Computed values

SiHI3 adsorbed on Si-terminated CoSi2(111) by rev-vdW-DF2 -> ΔE_ZPE,ads 0.01 eV, net QTAIM charge on the adsorbate 0.00 e, ΔΦ upon adsorption (1 adsorbate per 1.12 nm²) -0.30 eV, highest-frequency harmonic mode of the adsorbate 2173 cm-1